PBEsol gives platinum in Fm-3m, No. 225 (at 6 GPa) a density of states within about 0.2 eV of the Fermi level of 1.729 states/eV per atom and a mean Fermi velocity of 4.442 10⁵ m/s.